Simulation summary

monoclinic CsRbAg₂HfSe₄ (P2), neutral vacancy on the Hf sublattice, 36-atom supercell, referenced to the pure elements / r2SCAN+D3(BJ) (remark: doubtful: it includes the strain energy of another functional's geometry) / ΔEf: 7.12 eV
monoclinic Ag₂CuIn₄ intermetallic (C2/m), (001) face, slab thickness = 10.8 Å / LDA / calculated bandgap: 0.00 eV